Simulation summary

compound	symmetry	system	method	remark	result
AuAg	Fd-3m	-	PBE+D3	doubtful: it includes the strain energy of another functional's geometry	relative energy E_rel (reference: R-3m ordering) -0.017 meV/atom
α-silicon nitride	-	(0001)-plane biaxial strain: +2.4%	vdW-DF-cx	doubtful: it includes the strain energy of another functional's geometry	strain energy Es 3.946 meV/atom
tetragonal Sr2TiSnO6	I4/m, no. 87	(001)-plane biaxial strain: -1.2%	GGA-PBE	doubtful	reciprocal of the direction-averaged inverse hole effective mass 1.833 m₀
Au2BC2	I4/mmm	-	GGA-PBE	-	density of electronic states g(E) within roughly 0.2 eV on either side of the Fermi level 0.204 states/eV per atom
SrAlP	P4/nmm	-	SevenNet-l3i5 (machine-learned potential)	-	formation energy per atom -0.65 eV per atom
Ruddlesden–Popper bilayer strontium ruthenate	I4/mmm, no. 139	-	PW91	-	density of electronic states g(E) within roughly 0.4 eV on either side of the Fermi level 0.399 states/eV per atom; spin polarisation of the electronic states near the Fermi level -27.19 %; largest on-site spin moment 1.227 μB
L10 NiFe	-	(100)-plane biaxial strain: +3%	SevenNet-l3i5 (machine-learned potential)	-	lowest zone-centre optic mode frequency (negative when imaginary) 153.5 cm⁻¹
Ga5P4As	R3m	-	AM05	-	reciprocal of the direction-averaged inverse hole effective mass 0.192 m₀
hexagonal KMnI3	P63/mmc, no. 194	-	PW91+U	-	largest on-site spin moment 4.553 μB
rhombohedral lithium metathioborate (LiBS2)	R3m, no. 160	at 8 GPa	mBJ	-	reciprocal of the direction-averaged inverse hole effective mass 0.869 m₀
orthorhombic ordered AlP0.75As0.25	Amm2, no. 38	(001)-plane biaxial strain: -2.4%	DFT-LDA	-	strain energy Es 9.908 meV/atom; mean in-plane stress (negative in compression) -3.226 GPa
monoclinic Ge2Sb2S5	Cm, no. 8	-	r2SCAN meta-GGA	-	formation energy per atom -0.20 eV per atom
B2 iron monoaluminide	-	-1% uniaxial deformation along [001]	RPBE	-	net magnetic moment μ 0.37 μ_B/atom
trigonal Al3P2As	P3m1, no. 156	+1.5% uniaxial deformation along [0001]	DFT-LDA	-	cell volume per atom 20.9 A^3/atom
ScAl2B5As8	Cm	-	r2SCAN meta-GGA	-	calculated band gap 0.40 eV
trigonal YScAl2O6	P-3m1, no. 164	-	GGA-PBEsol	-	formation energy per atom -3.35 eV per atom
rhombohedral RuIr3GeSi3	R3, no. 146	-	GGA-PBEsol	-	formation energy per atom -0.51 eV per atom
monoclinic ordered Sc0.75Al0.25N	C2/m, no. 12	-	GGA-PBEsol	-	formation energy per atom -1.81 eV per atom
cubic V4C	Pm-3m, no. 221	-	GGA-PBE	-	crystal density 5.699 g/cm³; average nearest-neighbor distance 2.153 angstrom; unit-cell parameter a 3.976 angstrom; mean distance d_avg of the 6 nearest atoms from the C site 1.988 angstrom
cubic CsRbSnI6	F-43m, no. 216	-	GGA-PBE	-	compression modulus 8 GPa
monoclinic zirconium molybdate	C2/c, no. 15	+3% biaxial strain parallel to (010), zero out-of-plane strain	vdW-DF-cx	-	strain energy Es 19.41 meV/atom; mean in-plane stress (negative in compression) 7.553 GPa
H2TeO4	P212121	-	r2SCAN+D3(BJ)	-	cell volume per atom 11.0 A^3/atom
monoclinic ordered Ge0.1875Si0.8125	Cm, no. 8	(001)-plane biaxial strain: +1.6%	PET-OMAD-S (machine-learned potential)	-	strain energy Es 4.833 meV/atom; mean in-plane stress (negative in compression) 2.357 GPa
rhombohedral ordered LiTa0.5Nb0.5O3	R3, no. 146	-0.8% uniaxial deformation along [11-20]	HSE06@PBE	-	calculated band gap 5.45 eV